DFT results

Compound & Symmetry & Theory & Enthalpy of formation [eV atom⁻¹] \\
\hline
intermetallic Hg7Sn & Fm-3m, cubic & PBEsol & 0.00 \\
Sb2S2Te & R3m, rhombohedral & rev-vdW-DF2 & -0.27 \\
intermetallic PtPd2In & P4/mmm, tetragonal & rev-vdW-DF2 & -0.40 \\
intermetallic AuCu4In & F-43m, cubic & BEEF-vdW & -0.02 \\